Computed values

Q: What does r2SCAN+SOC give for La6InAgZn4 (I4/mmm) (on the lattice of Y6InAgZn4)?
A: The theoretical energy gap is 0.00 eV.

Task: estimate the r2SCAN result for KCd2InSe2S2 (Fmm2).
Answer: theoretical energy gap 1.40 eV

Q: What does HSE06 give for Fe4Sn3 (I4/mmm)?
A: The theoretical energy gap is 0.00 eV.

Task: estimate the PBEsol result for HfPt2Ga (P63/mmc) (+1.5% biaxial strain in the (11-20) plane, other dimensions held) (remark: without LO-TO splitting).
Answer: ω_max(Γ) 217 cm^-1

Task: estimate the PBEsol result for Sc2RuIn (P4/mmm) (at 1 GPa) (remark: doubtful; without LO-TO splitting).
Answer: ω_max(Γ) 297 cm^-1

Task: estimate the r2SCAN result for HfZrO4 (Pmn21) (+3% uniaxial strain along [100], other dimensions held).
Answer: theoretical E_g (direct) 3.905 eV

Task: estimate the r2SCAN result for SrIn2P2 (P63/mmc) (remark: without LO-TO splitting).
Answer: ω_max(Γ) 285 cm^-1

Q: What does r2SCAN+SOC give for Co2TiSi2 (I4/mmm) (on the lattice of Co2HfSi2)?
A: The near-Fermi-level density of states (DOS, window half-width ≈ 0.2 eV) is 0.523 states/eV per atom.